DFT results

a mean-field microkinetic model on rev-vdW-DF2 (worse than guessing on published processes) gives thermal ALD of IrSi on Si-terminated IrSi(011) (axes b < a < c) from Ir(EtCp)(cod), then SiCl4, then H2 (doses: 10 Pa for 2 s then 100 Pa for 10 s then 100 Pa for 10 s, with 5 s purges, cod: 1,5-cyclooctadiene) (remark: this model missed its lab check; growth from the precursor alone may be false; the model has no sink for the precursor's carbon, so any that stays limits growth; no growth of IrSi; that may be false, as this functional puts deposition too far uphill) a net Ir loading per cycle at T = 100 °C of 0.00 atoms/nm² and a net Si loading per cycle at T = 100 °C of 0.00 atoms/nm².
a mean-field microkinetic model on rev-vdW-DF2 (worse than guessing on published processes) predicts that thermal (plasma-free) ALD of Ir on Ir(111), IrCl3 + CH3OH chemistry (doses: 10 Pa for 2 s then 100 Pa for 10 s, with 5 s purges) (remark: this model missed its lab check; by-products leave only because the model's crowding weakens their binding; unlimited, CVD-like growth from an endless supply of gas; growth may be false, as a reactant would probably just condense) has a net Ir loading per cycle at T = 200 °C of 0.16 atoms/nm².